We ran DFT-HSE06 on tetragonal CGe₂Pb₂Sn (I-4m2, #119) (+3.6% shear strain between [001] and [110]) and found that its density of states within about 0.2 eV of the Fermi energy is 0.176 states/eV per atom, its E_strain is 3.964 meV atom⁻¹ and its shearing stress is 1.377 GPa. When cubic AuCa₂Pd (Fm-3m, #225) (-1% biaxial strain in the (110) plane) is calculated with SOGGA, the density of states within about 0.2 eV of the Fermi energy is 0.464 states/eV per atom, the average Fermi velocity is 6.903 10⁵ m/s, the E_strain is 1.542 meV atom⁻¹ and the average in-plane stress (tensile positive) is -1.077 GPa. When trigonal Si₅Sn (P3m1, #156) is calculated with LAK, the direction-averaged hole mass m_h (harmonic mean) is 0.213 m₀. When rhombohedral FeB₂ (iron diboride) (R-3m, #166) is calculated with DFT-r2SCAN, the density of states within about 0.2 eV of the Fermi energy is 0.550 states/eV per atom. We ran WC on cubic Cu₂Si (Fm-3m, #225) and found that its bulk modulus B is 122 GPa. When orthorhombic CaClI₃Rb₂ (Immm, #71) is calculated with DFT-r2SCAN, the ρ_calc is 3.388 g/cc, the mean nearest-neighbour (NN) spacing is 3.136 angstrom, the length of lattice vector a is 5.323 angstrom, the cell length b is 6.088 angstrom, the lattice parameter c is 18.97 angstrom and the average nearest-neighbor distance at the 2-coordinate Ca site is 2.662 angstrom. When AgSbSn2 (P4/mmm) is calculated with BLYP, the atomic volume is 27.7 A^3/atom. We ran PET-MAD-S 1.6 (machine-learned potential) on rhombohedral ordered Ga₀.₅Al₀.₅O (R-3m, #166) (+2.4% uniaxial strain along [1-100]) (remark: without LO-TO splitting) and found that its highest phonon wavenumber at q = 0 (without LO–TO splitting) is 766 cm^-1.